DFT results

compound & space group & method & result \\
\hline
HfTiRuRh & F-43m & r2SCAN meta-GGA & mean Hf Bader volume 12.6 Å³; mean Ti Bader volume 9.8 Å³; mean Ru Bader volume 20.7 Å³; mean Rh Bader volume 20.1 Å³ \\
rhombohedral La2NiMnO6 & - & r²SCAN+U & mean La Bader volume 17.2 Å³; mean Ni Bader volume 8.0 Å³; mean Mn Bader volume 6.5 Å³; mean O Bader volume 11.3 Å³ \\
Y2PtAl6Ge4 & R-3m & r2SCAN meta-GGA & mean Y Bader volume 16.5 Å³; mean Pt Bader volume 40.0 Å³; mean Al Bader volume 8.1 Å³; mean Ge Bader volume 34.5 Å³ \\
DyMgIn & P-62m & r2SCAN meta-GGA & mean Dy Bader volume 20.9 Å³; mean Mg Bader volume 8.4 Å³; mean In Bader volume 46.3 Å³ \\
K2ZnPo2 & Ibam & r²SCAN+rVV10 & mean K Bader volume 23.9 Å³; mean Zn Bader volume 17.4 Å³; mean Po Bader volume 60.3 Å³ \\
ScZn3 & Pnma & r2SCAN meta-GGA & mean Sc Bader volume 12.0 Å³; mean Zn Bader volume 17.6 Å³ \\
eta-Hf3N2 & R-3m & r2SCAN meta-GGA & mean Hf Bader volume 14.4 Å³; mean N Bader volume 12.1 Å³ \\
NiV2Se4 & P-3m1 & r²SCAN+rVV10 & mean Ni Bader volume 10.8 Å³; mean V Bader volume 10.5 Å³; mean Se Bader volume 25.2 Å³ \\
NaRaSc(BO3)2 & R-3 & r2SCAN meta-GGA & mean Na Bader volume 9.4 Å³; mean Ra Bader volume 27.4 Å³; mean Sc Bader volume 8.3 Å³; mean B Bader volume 1.6 Å³; mean O Bader volume 16.0 Å³ \\
NpOS & P4/nmm & r2SCAN meta-GGA & mean Np Bader volume 16.5 Å³; mean O Bader volume 10.4 Å³; mean S Bader volume 22.2 Å³ \\
FrMoBr6 & C2/c & r²SCAN+U+rVV10 & mean Fr Bader volume 39.8 Å³; mean Mo Bader volume 13.0 Å³; mean Br Bader volume 34.4 Å³ \\
CeYCu2O2Te2 & P4mm & r2SCAN meta-GGA & mean Ce Bader volume 18.9 Å³; mean Y Bader volume 14.3 Å³; mean Cu Bader volume 14.4 Å³; mean O Bader volume 13.3 Å³; mean Te Bader volume 33.0 Å³ \\
Y2CuSi3 & Fmmm & r2SCAN meta-GGA & mean Y Bader volume 15.6 Å³; mean Cu Bader volume 17.6 Å³; mean Si Bader volume 21.0 Å³ \\
BaCaAg2 & P4/mmm & r2SCAN meta-GGA & mean Ba Bader volume 30.4 Å³; mean Ca Bader volume 15.2 Å³; mean Ag Bader volume 35.8 Å³ \\
ZrRhAuZn & I-4m2 & r2SCAN meta-GGA & mean Zr Bader volume 12.8 Å³; mean Rh Bader volume 18.7 Å³; mean Au Bader volume 20.7 Å³; mean Zn Bader volume 13.1 Å³ \\
Cr2MnAl & P4mm & r2SCAN meta-GGA & mean Cr Bader volume 13.5 Å³; mean Mn Bader volume 15.0 Å³; mean Al Bader volume 11.4 Å³ \\
Pd12In3Sb & P4/mmm & r2SCAN meta-GGA & mean Pd Bader volume 16.3 Å³; mean In Bader volume 14.7 Å³; mean Sb Bader volume 16.8 Å³ \\
IrPtZn6 & Pmm2 & r2SCAN meta-GGA & mean Ir Bader volume 20.2 Å³; mean Pt Bader volume 20.3 Å³; mean Zn Bader volume 11.7 Å³ \\
Ca3Pt2Zn2P4 & P-3m1 & r2SCAN meta-GGA & mean Ca Bader volume 13.3 Å³; mean Pt Bader volume 25.3 Å³; mean Zn Bader volume 14.1 Å³; mean P Bader volume 24.1 Å³ \\
SrIr2Al10 & Cmcm & r2SCAN meta-GGA & mean Sr Bader volume 16.9 Å³; mean Ir Bader volume 39.7 Å³; mean Al Bader volume 11.9 Å³ \\
Ni2PdPtGe2 & P4mm & r2SCAN meta-GGA & mean Ni Bader volume 10.8 Å³; mean Pd Bader volume 16.1 Å³; mean Pt Bader volume 18.7 Å³; mean Ge Bader volume 12.4 Å³ \\
CaLaIrPd & F-43m & r2SCAN meta-GGA & mean Ca Bader volume 12.9 Å³; mean La Bader volume 20.6 Å³; mean Ir Bader volume 30.0 Å³; mean Pd Bader volume 24.8 Å³ \\
GeB2S4 & Cccm & r2SCAN meta-GGA & mean Ge Bader volume 18.3 Å³; mean B Bader volume 3.6 Å³; mean S Bader volume 23.4 Å³ \\
RhGa5 & I4/mcm & r2SCAN meta-GGA & mean Rh Bader volume 18.4 Å³; mean Ga Bader volume 16.3 Å³ \\
MgBeS2 & I-42d & r2SCAN meta-GGA & mean Mg Bader volume 6.3 Å³; mean Be Bader volume 2.1 Å³; mean S Bader volume 32.1 Å³ \\
Ba2ScIrO6 & Fm-3m & r2SCAN meta-GGA & mean Ba Bader volume 21.1 Å³; mean Sc Bader volume 8.2 Å³; mean Ir Bader volume 11.0 Å³; mean O Bader volume 12.3 Å³ \\
Zr4CSb2P & P-3m1 & r2SCAN meta-GGA & mean Zr Bader volume 14.3 Å³; mean C Bader volume 17.1 Å³; mean Sb Bader volume 30.1 Å³; mean P Bader volume 22.6 Å³ \\
Y2AuS & Cmcm & r2SCAN meta-GGA & mean Y Bader volume 15.8 Å³; mean Au Bader volume 31.4 Å³; mean S Bader volume 28.3 Å³ \\
YTaCo2 & P4/mmm & r2SCAN meta-GGA & mean Y Bader volume 15.4 Å³; mean Ta Bader volume 15.2 Å³; mean Co Bader volume 18.1 Å³ \\
CuMgMn4O8 & P1 & r²SCAN+U & mean Cu Bader volume 9.1 Å³; mean Mg Bader volume 5.4 Å³; mean Mn Bader volume 8.6 Å³; mean O Bader volume 12.8 Å³ \\
CaMg6Zr & P-6m2 & r2SCAN meta-GGA & mean Ca Bader volume 16.2 Å³; mean Mg Bader volume 17.3 Å³; mean Zr Bader volume 71.0 Å³ \\
TlCuZrS3 & Cmcm & r2SCAN meta-GGA & mean Tl Bader volume 28.2 Å³; mean Cu Bader volume 12.3 Å³; mean Zr Bader volume 12.4 Å³; mean S Bader volume 25.7 Å³ \\